Calculated properties

Formula  Space group  Case  Theory  Remark  ΔE_sub [eV]
cubic CaInLaZn  F-43m, #216  gallium at the indium position, 1 in 8  r2SCAN  -  0.02
Mg3Rh3Ge  R-3m  Zn substituting for Mg, 1 in 12  r2SCAN+rVV10  -  0.09
rhombohedral Cu2GaRuSc4  R-3m, #166  tin at the gallium position, 1 in 4  BEEF-vdW  -  0.12
orthorhombic Al2InMgSr  Imm2, #44  calcium at the strontium position, 1 in 9  PBEsol  -  0.23
orthorhombic Ga8La2Ni  Cmmm, #65  zinc at the gallium position (site 2 of 3), 1 in 24  PBEsol  -  0.36
orthorhombic Ga3Ir4La2Sc  C222, #21  strontium at the lanthanum position, 1 in 6  PBEsol  -  0.85
Pt3Bi2Se2  I213  Te substituting for Se, 1 in 8  PET-OMat-S (machine-learned potential)  -  0.16
trigonal AlAs3Ga5P3  P3m1, #156  zinc at the gallium position (site 1 of 5), 1 in 15  HSE06  -  1.01
Z phase (CrNNb)  -  hafnium at the niobium position, 1 in 8  SOGGA  doubtful: it includes the strain energy of another functional's geometry  -1.08
hexagonal As2CuPdSr2  P-6m2, #187  calcium at the strontium position, 1 in 8  HSE06  -  0.12
Rh3Ga2Al2  R-3m  Sn substituting for Al, 1 in 8  PET-MAD-S 1.6 (machine-learned potential)  -  1.35
tetragonal Mo3TaW2  P4/mmm, #123  vanadium at the tantalum position, 1 in 4  PET-MAD-S 1.6 (machine-learned potential)  -  0.23
HfZr2TiS8  P1  Se substituting for S (site 8 of 8), 1 in 16  LDA  doubtful: it includes the strain energy of another functional's geometry  0.57
SiO2  P1  Sb substituting for Si (site 1 of 4), 1 in 16  LDA  doubtful: it includes the strain energy of another functional's geometry  6.73
tetragonal Ga3LaNi  I4mm, #107  yttrium at the lanthanum position, 1 in 5  PET-MAD-S 1.6 (machine-learned potential)  -  0.10
AlCTi2 MAX phase  -  silver at the aluminum position, 1 in 8  r2SCAN+SOC  -  1.37
monoclinic ordered In0.75Al0.25P0.5Sb0.5  Pm, #6  tin at the phosphorus position (next to 1 Al and 3 In), 1 in 8  r2SCAN+rVV10+SOC  doubtful: it includes the strain energy of another functional's geometry  1.50
tetragonal HfO3Sr  I4/mcm, #140  magnesium at the strontium position, 1 in 6  PET-OMat-S (machine-learned potential)  doubtful: the cell's symmetry or starting geometry may have kept it from a lower structure  2.74
monoclinic ordered Cd0.5Zn0.5S0.875Te0.125  Pm, #6  lithium at the zinc position (site 1 of 4), 1 in 8  HSE06  doubtful: it includes the strain energy of another functional's geometry  0.19
orthorhombic Ga2Os  Fddd, #70  aluminum at the gallium position, 1 in 24  rMS-RPBEl  doubtful: it includes the strain energy of another functional's geometry  -0.57
triclinic ClIRb  P-1, #2  barium at the rubidium position, 1 in 10  PBEsol  -  -1.77
SrAuF4  I4/mcm  O substituting for F, 1 in 16  r2SCAN  -  2.04
L21 AlCo2Ta  -  rhenium at the tantalum position, 1 in 8  AM05  doubtful: it includes the strain energy of another functional's geometry  1.60
monoclinic NO3Sc3  P2_1/m, #11  fluorine at the oxygen position (site 3 of 3), 1 in 12  r2SCAN  doubtful  0.61
Cd3SnSe4  I-42m  Li substituting for Sn, 1 in 4  r2SCAN  -  -2.37
orthorhombic Br4Na2Sn  Cmmm, #65  thallium at the tin position, 1 in 4  SCAN+rVV10  doubtful: it includes the strain energy of another functional's geometry  0.54
tetragonal AgAlTe2  I-42d, #122  phosphorus at the silver position, 1 in 8  PBEsol  -  2.14
stibnite S3Sb2  Pnma, #62  arsenic at the antimony position (3-fold site), 1 in 16  SevenNet-0+D3(BJ) (machine-learned potential)  -  0.47
trigonal AsCaCu  P31m, #157  nickel at the copper position, 1 in 9  PBEsol  doubtful  0.28
monoclinic ordered SiS1.5Se0.5  Cm, #8  chlorine at the sulfur position (site 2 of 3), 1 in 24  r2SCAN+D3(BJ)  -  1.77
AgCrTiS4  P2/m  Mg substituting for Ag (site 1 of 2), 1 in 4  MACE-MPA-0 (machine-learned potential)  -  -2.37
G-phase Al16Ni7Ti6  -  cobalt at the nickel position (site 1 of 2), 1 in 7  r2SCAN  -  0.20